DFT results

| Formula | Case | Method | Remark | Result |
|---|---|---|---|---|
| the aqueous cleavage of the Si-H bond of Si(GeH3)(SiH3)2-H (a cluster model of SiGe) by HF2⁻ | 3 further explicit waters, etchant at 1 mol/L, direct path with no adduct | PBE0-D3(BJ)/SMD//B3LYP-D4 | this method missed its lab check | Gibbs energy of the reactant complex relative to the separated reactants (25 °C) 32.6 kJ/mol; Gibbs energy of the transition state relative to the separated reactants (Si-F forms, Si-H breaks and H transfer, 25 °C) 92.0 kJ/mol; Gibbs energy of the product complex relative to the separated reactants (25 °C) -9.2 kJ/mol |
| aqueous-phase reaction of OH⁻ with Si(OSiH3)3-Cl (a cluster representing SiO2 with residual chlorine) that breaks the Si–Cl bond | 3 further explicit waters, etchant at 1 mol/L, direct path with no adduct | ωB97M-V/SMD//B3LYP-D4 | this method missed its lab check | Gibbs energy of the reactant complex relative to the separated reactants (25 °C) 38.9 kJ/mol; Gibbs energy of the transition state relative to the separated reactants (Si-O forms and Si-Cl breaks, 25 °C) 44.4 kJ/mol; Gibbs energy of the product complex relative to the separated reactants (25 °C) -103.1 kJ/mol |
| the aqueous cleavage of the Si-H bond of Si(SiH3)(CH3)(OH)-H (a cluster model of silicon with carbon) by water | 3 further explicit waters, in pure water, associative path | ωB97M-V/C-PCM//B3LYP-D4 | this method missed its lab check | Gibbs energy of the reactant complex relative to the separated reactants (25 °C) 14.7 kJ/mol; Gibbs energy of the intermediate relative to the separated reactants (adduct, 25 °C) 116.0 kJ/mol; Gibbs energy of the second transition state relative to the separated reactants (Si-H breaks and 2 H transfers, 25 °C) 132.6 kJ/mol; Gibbs energy of the product complex relative to the separated reactants (25 °C) -72.6 kJ/mol |
| aqueous cleavage of the Si-O bond of Si(CH3)-O at a corner of the cage Si4O6, whose other corners bear H (a cluster model of a low-k organosilicate) by F⁻ | 3 further explicit waters, etchant at 1 mol/L, associative path | PBE0-D3(BJ)/SMD//B3LYP-D4 | this method missed its lab check | Gibbs energy of the reactant complex relative to the separated reactants (25 °C) 37.7 kJ/mol; Gibbs energy of the first transition state relative to the separated reactants (Si-F forms, 25 °C) 49.1 kJ/mol; Gibbs energy of the intermediate relative to the separated reactants (adduct, 25 °C) 31.0 kJ/mol; Gibbs energy of the second transition state relative to the separated reactants (Si-O breaks, 25 °C) 39.7 kJ/mol; Gibbs energy of the product complex relative to the separated reactants (25 °C) -24.6 kJ/mol |
| the aqueous cleavage of the Si-N bond of Si(NHSiH3)2F-NHSiH3 (a cluster model of silicon nitride) by HF | 3 further explicit waters, etchant at 1 mol/L, associative path | r2SCAN-D4/SMD//B3LYP-D4 | this method missed its lab check | Gibbs energy of the reactant complex relative to the separated reactants (25 °C) 25.1 kJ/mol; Gibbs energy of the first transition state relative to the separated reactants (Si-F forms and 2 H transfers, 25 °C) 41.3 kJ/mol; Gibbs energy of the first intermediate relative to the separated reactants (adduct, 25 °C) 19.6 kJ/mol; Gibbs energy of the second intermediate relative to the separated reactants (adduct, 25 °C) -9.5 kJ/mol; Gibbs energy of the third transition state relative to the separated reactants (Si-N breaks, 25 °C) 1.4 kJ/mol; Gibbs energy of the product complex relative to the separated reactants (25 °C) -30.3 kJ/mol |
| attack of HF(aq) that breaks the Si–N bond of Si(NHSiH3)(OH)2-NHSiH3 (a cluster representing silicon nitride) | 3 further explicit waters, etchant at 1 mol/L, associative path | PBE0-D3(BJ)/SMD//B3LYP-D4 | this method missed its lab check | Gibbs energy of the reactant complex relative to the separated reactants (25 °C) 24.3 kJ/mol; Gibbs energy of the first transition state relative to the separated reactants (Si-F forms, 25 °C) 55.5 kJ/mol; Gibbs energy of the first intermediate relative to the separated reactants (adduct, 25 °C) -5.7 kJ/mol; Gibbs energy of the second intermediate relative to the separated reactants (adduct, 25 °C) -1.9 kJ/mol; Gibbs energy of the second transition state relative to the separated reactants (Si-N breaks, 25 °C) 3.2 kJ/mol; Gibbs energy of the product complex relative to the separated reactants (25 °C) -33.9 kJ/mol |
| the aqueous oxidation of the Si-Ge bond of Si(GeH3)2F-GeH3 (a cluster model of SiGe) by peracetic acid | 3 further explicit waters, etchant at 1 mol/L, multistep oxidation | ωB97M-V/C-PCM//B3LYP-D4 | this method missed its lab check | Gibbs energy of the reactant complex relative to the separated reactants (25 °C) 24.6 kJ/mol; Gibbs energy of the intermediate relative to the separated reactants (adduct, 25 °C) 57.3 kJ/mol; Gibbs energy of the second transition state relative to the separated reactants (Ge-O forms, Si-Ge breaks, O-O breaks and 2 H transfers, 25 °C) 91.2 kJ/mol; Gibbs energy of the product complex relative to the separated reactants (25 °C) -420.1 kJ/mol |
| aqueous-phase Al–N bond scission in the AlN cluster model Al(OH)2(H2O)-NHAl(OH)2(H2O) by HO2⁻ without O–O cleavage in the anion | 3 further explicit waters, etchant at 1 mol/L, a path on which the metal first binds the new group | ωB97M-V/C-PCM//B3LYP-D4 | this method missed its lab check; includes the metal's uptake of water; the metal may hold too few waters; forms with a further bridge, which can be much lower, were left out | Gibbs energy of the reactant complex relative to the separated reactants (25 °C) -72.2 kJ/mol; Gibbs energy of the first transition state relative to the separated reactants (Al-O forms and 2 H transfers, 25 °C) -17.5 kJ/mol; Gibbs energy of the intermediate relative to the separated reactants (with the bond whole and a new group other than water on the metal, 25 °C) -60.2 kJ/mol; Gibbs energy of the second transition state relative to the separated reactants (Al-N breaks, 25 °C) -12.3 kJ/mol; Gibbs energy of the product complex relative to the separated reactants (25 °C) -98.4 kJ/mol |
| H2SO4-assisted hydrolysis of the Si–O bond in the SiO2 cluster model SiF3-OSiH3 in aqueous solution | 3 further explicit waters, etchant at 1 mol/L, its parts already together, associative path | r2SCAN-D4/SMD//B3LYP-D4 | this method missed its lab check | Gibbs energy of the reactant complex relative to the separated reactants (25 °C) 25.8 kJ/mol; Gibbs energy of the first transition state relative to the separated reactants (Si-O forms, 25 °C) 46.5 kJ/mol; Gibbs energy of the first intermediate relative to the separated reactants (adduct, 25 °C) 23.1 kJ/mol; Gibbs energy of the second intermediate relative to the separated reactants (adduct, 25 °C) 32.8 kJ/mol; Gibbs energy of the third transition state relative to the separated reactants (H transfer, 25 °C) 37.4 kJ/mol; Gibbs energy of the third intermediate relative to the separated reactants (adduct, 25 °C) 35.0 kJ/mol |
| the aqueous cleavage of the Si-O bond of Si(OH)3-OH by H2SO4 | 3 further explicit waters, etchant at 1 mol/L, its parts already together, associative path | LC-ωPBE-D3(BJ)/SMD//B3LYP-D4 | this method missed its lab check | Gibbs energy of the reactant complex relative to the separated reactants (25 °C) 15.6 kJ/mol; Gibbs energy of the first transition state relative to the separated reactants (Si-O forms and 2 H transfers, 25 °C) 52.8 kJ/mol; Gibbs energy of the first intermediate relative to the separated reactants (adduct, 25 °C) 44.0 kJ/mol; Gibbs energy of the second intermediate relative to the separated reactants (adduct, 25 °C) 45.3 kJ/mol; Gibbs energy of the second transition state relative to the separated reactants (Si-O breaks, 25 °C) 50.7 kJ/mol; Gibbs energy of the product complex relative to the separated reactants (25 °C) 21.7 kJ/mol |
| aqueous oxidation of the Ge-Si bond of GeH-Si at a corner of a ten-atom cage cut from silicon and capped with H, as on a (111) face, with Si elsewhere (a cluster model of SiGe) by H2O2 | 3 further explicit waters, etchant at 1 mol/L, multistep oxidation | r2SCAN-D4/SMD//B3LYP-D4 | this method missed its lab check | Gibbs energy of the reactant complex relative to the separated reactants (25 °C) 27.2 kJ/mol; Gibbs energy of the intermediate relative to the separated reactants (with the bond whole, 25 °C) 79.9 kJ/mol; Gibbs energy of the second transition state relative to the separated reactants (Ge-O forms, Ge-Si breaks, O-O breaks and 2 H transfers, 25 °C) 80.6 kJ/mol; Gibbs energy of the product complex relative to the separated reactants (25 °C) -368.2 kJ/mol |
| OH⁻ pathway for Si–O cleavage of the SiO_xN_y model cluster Si(NHSiH3)(OSiH3)(OH)-OSiH3 in water | 3 further explicit waters, etchant at 1 mol/L, associative path | PBE0-D3(BJ)/SMD//B3LYP-D4 | this method missed its lab check | Gibbs energy of the reactant complex relative to the separated reactants (25 °C) -9.9 kJ/mol; Gibbs energy of the first transition state relative to the separated reactants (Si-O forms and H transfer, 25 °C) 42.7 kJ/mol; Gibbs energy of the intermediate relative to the separated reactants (adduct, 25 °C) 5.3 kJ/mol; Gibbs energy of the second transition state relative to the separated reactants (Si-O breaks, 25 °C) 31.7 kJ/mol; Gibbs energy of the product complex relative to the separated reactants (25 °C) -13.3 kJ/mol |